DFT results

[r²SCAN+rVV10] C12H15NOS (P-1, #2): E_f = -0.13 eV/atom
[r²SCAN shifted to the HSE06 gap] Li3BiMg2O6 (C2/m, #12): lowest photon energy with direct absorption coefficient α_dir ≥ 1 μm⁻¹ = 3.95 eV, calculated absorption threshold measured from the band-gap energy = 0.22 eV, lowest photon energy with direct absorption coefficient α_dir ≥ 10 μm⁻¹ = 4.25 eV, direct absorption coefficient at 589 nm = 0.00 per μm, ideal solar cell efficiency for a 0.5 μm thick absorber with direct absorption only = 0.0 %